Calculated properties

Mo(110)-(2×1) with 0.5 ML of O in threefold hollow sites, W atom (in F5W; bonded to 5 F, and to 2 O of the surface) of the adsorbed product of the step WF6 → WF5* + F*, surface coverage 0.89 nm⁻² by r2SCAN ΔSCF on r2SCAN+rVV10 geometries (remark: not checked against measurements; the product may have lower forms; less sure for a transition metal in a compound) -> core-level W 4f7/2 binding-energy shift (relative to W bonded to 6 F in gaseous WF6, after adding the adsorbate-free surface's work function) -6.48 eV, initial-state part of the W 4f7/2 shift (relative to W bonded to 6 F in gaseous WF6, after adding the adsorbate-free surface's work function) -2.06 eV, final-state (screening) part of the W 4f7/2 shift (relative to W bonded to 6 F in gaseous WF6, after adding the adsorbate-free surface's work function) -4.42 eV